Simulation summary

| crystal | system | functional | result |
|---|---|---|---|
| gas-phase protonolysis AlH(CH3)2 + CH3CH(CH3)OH → AlH(CH3CH(CH3)O)(CH3) + CH4 | - | ωB97X-D3(BJ) | d(Al–O) of the new bond in the first product 1.70 Å; Mayer bond order of the new Al-O bond in the first product 1.16; Hirshfeld atomic charge of aluminum in product 1 0.58 e; length of the newly formed H–C bond in the second product 1.10 Å; BO_Mayer(H–C) of the new bond in product 2 1.00 |
| the product complex of the gas-phase ligand exchange SiH2(OCH3)2 + AlH3 → SiH3OCH3 + AlH2(CH3O) | singlet | ωB97X-D3(BJ) | r(Al–O) for the bond made in the reaction 1.80 Å; Mayer bond order (MBO) of the Al–O bond created during the reaction 0.71 |
| gas-phase protolysis Al(CH3CH(CH3)O)(CH3)2 + CH3C(O)OH → Al(CH3C(O)O)(CH3)2 + CH3CH(CH3)OH | - | ωB97X-D3(BJ) | d(Al–O) of the new bond in the first product 1.92 Å; Mayer bond order of the new Al-O bond in the first product 1.21; Hirshfeld atomic charge of aluminum in product 1 0.55 e; length of the newly formed H–O bond in the second product 0.96 Å; BO_Mayer(H–O) of the new bond in product 2 0.98 |